| Formula | Symmetry | Case | Functional | Remark | Result |
|---|---|---|---|---|---|
| FeLiN | P6₃mc, hexagonal | +0.75% uniaxial strain along [0001] | DFT (PBEsol) | without LO-TO splitting | highest zone-center phonon frequency 749 cm-1 |
| C₇Mo₆W | Cm, monoclinic | -2% biaxial strain in the (100) plane | DFT (PBE) | - | lattice constant a 7.670 Å; lattice constant b 2.859 Å; lattice constant c 12.94 Å; density 9.879 g/cm³; mean distance to the nearest neighbour 2.153 Å; shortest distance from W to its first shell of neighbours 2.154 Å |
| O₄TiW | Pmmm, orthorhombic | +1.5% biaxial strain in the (100) plane | r2SCAN meta-GGA | - | longest distance from W to its first shell of neighbours 2.043 Å; strain normal to the (100) plane -1.316 % |
| CoIr₂NiSi₄ | Pm, monoclinic | -1.5% biaxial strain in the (001) plane | DFT (PBE) | - | density of states within about 0.2 eV of the Fermi level 0.301 states/eV per atom; energy relative to the unstrained cell 6.665 meV/atom; mean in-plane stress, positive in tension -5.134 GPa |
| La₂LuO₆Y | Pm, monoclinic | - | MS2 | doubtful: it includes the strain energy of another functional's geometry | formation energy -3.62 eV/atom |
| In4PAs2Sb | Pmm2 | -2.4% biaxial strain in the (001) plane | GFN1-xTB (tight binding) | - | volume 28.6 Å³/atom |
| AlNZr | P31m, trigonal | - | MACE-MPA-0 (machine-learned potential) | - | bulk modulus 156 GPa |
| AgGaSeTe | Cc, monoclinic | +1.2% biaxial strain in the (001) plane | DFT (PBE) | doubtful: the gap is so narrow that the bands may be inverted | mean electron effective mass 0.05 m_e |
| TiInO3 | R3c | - | DFT-LDA | - | density 6.376 g/cm³; mean distance to the nearest neighbour 1.989 Å; lattice constant a 5.406 Å; lattice constant c 13.01 Å; mean distance from the In site to its 6 nearest neighbours 2.317 Å |
| CdO₆Si₂Zn | R3, rhombohedral | +1% uniaxial strain along [1-100] | DFT (PBEsol) | doubtful | hole mass (harmonic mean over directions) 2.049 m_e |
| CMo₃NTa | Cm, monoclinic | +2.25% biaxial strain in the (001) plane | r2SCAN meta-GGA | - | volume 12.8 Å³/atom |
| Ruddlesden-Popper Sr2ZrO4 | I4/mmm | - | DFT (PBE) | - | calculated smallest direct gap 3.342 eV |
| sulvanite Cu3VS4 | P-43m | - | DFT (PBEsol) | - | lowest optical phonon at the zone centre (negative if imaginary) 95.11 cm⁻¹; mean electronic relative permittivity 7.569; long-wavelength refractive index (mean over directions) 2.751; birefringence (extraordinary less ordinary index) 0.000 |
| Si₅Sn | P3m1, trigonal | -2.4% biaxial strain in the (0001) plane | AM05 | - | calculated band gap 0.00 eV |
| AuCuSi₄Ti₂ | P-4m2, tetragonal | at 5 GPa | optB86b-vdW | - | density of states within about 0.2 eV of the Fermi level 0.448 states/eV per atom |
| GdHgPb | P6₃/mmc, hexagonal | - | DFT (PBEsol) | - | calculated band gap 0.00 eV |